Computed values

crystal, space group, system, functional, remark, surface energy σ [J/m2], expt.
B2O3, Cc, (31-1) surface, DFT-r2SCAN, -, 0.75, B2O3 (phase not stated): mean surface energy 0.096 J/m² (solid)
GeLiO5Ta, "P21/c, #14", (100) surface, r2SCAN+rVV10, -, 1.10, -
PdAgAu2 intermetallic, "P4/mmm, #123", (111) surface, DFT-r2SCAN, -, 1.05, -
Rb2AsTe2, C2/m, (001) surface, DFT-r2SCAN, -, 0.18, -
lithium silver fluoride Li3Ag2F4, "P-3m1, #164", (01-13) surface, DFT-r2SCAN, -, 0.49, -
indium tin chloride InSn2Cl5, "I4/mcm, #140", (102) surface, r2SCAN+rVV10, -, 0.21, -
yttrium zirconium tantalum nitride YZrTaN4, "Pnma, #62", (010) surface, DFT-PBEsol, -, 1.35, -
rhodium telluride RhTe3, "P21/c, #14", (001) surface, r2SCAN+rVV10, -, 0.67, -
TiTa3N4, P-6m2, (11-20) surface, DFT-PBEsol, -, 2.88, -
O2Si, "P212121, #19", (013) surface, DFT-r2SCAN, -, 2.04, O2Si (phase not stated): mean surface energy 0.3 J/m²
titanium ruthenium oxide TiRu2O6, "P21/c, #14", (11-1) surface, DFT-r2SCAN, -, 0.97, -
BCCuF4O, "R3m, #160", (01-18) surface, DFT-r2SCAN, -, 0.10, -
barium mercury fluoride Ba2HgF6, "P-3m1, #164", (11-21) surface, DFT-r2SCAN, -, 0.33, -
SiPF7, P1, (011) surface, r2SCAN+rVV10, -, 0.11, -
InAl4As5, P21, (20-1) surface, r2SCAN+rVV10, -, 0.82, -
hafnium oxide HfO2, "Pnma, #62", (101) surface, DFT-r2SCAN, -, 0.90, -
Hf2As3, P4/nmm, (111) surface, DFT-r2SCAN, -, 0.84, -
magnesium vanadium sulfide Mg3VS4, "Pm-3m, #221", (310) surface, r2SCAN+rVV10, -, 0.90, -
scandium hafnium tantalum nitride Sc8Hf3TaN12, "C2/m, #12", (13-3) surface, DFT-r2SCAN, -, 1.53, -
Be2ClF7, "Ama2, #40", (010) surface, r2SCAN+rVV10, -, 0.44, -
NiGe4As2, Pnma, "(111) surface, no spin", DFT-r2SCAN, -, 0.56, -
Mg2SeS, I-42d, (112) surface, DFT-r2SCAN, -, 0.71, -
ordered Ge0.5Si0.5B19As19, "P1, #1", (-1101) surface, DFT-r2SCAN, -, 1.64, -
K2NbO6Sb, "Fm-3m, #225", (100) surface, DFT-r2SCAN, -, 1.05, -
Cs2Au2Cd intermetallic, "Immm, #71", (010) surface, r2SCAN+rVV10, -, 0.34, -
As2GeMg, "Pna21, #33", (010) surface, DFT-r2SCAN, -, 0.56, -
Gd2Fe3Ni7 intermetallic, "Cmmm, #65", (021) surface, DFT-r2SCAN, -, 2.01, -
wolframite-type O4ScTa, -, (11-1) surface, DFT-r2SCAN, -, 1.15, -
LiBe2BO4, Pc, (210) surface, DFT-r2SCAN, -, 1.09, -
tin arsenide Sn3As4, "I-42m, #121", (101) surface, r2SCAN+rVV10, may be polar, 0.70, -
palladium platinum sulfide PdPt7S8, "P-4, #81", (121) surface, DFT-r2SCAN, -, 1.05, -
Cl4NbO2V, "P1, #1", (10-1) surface, DFT-r2SCAN, perhaps lowered by a distortion, 0.36, -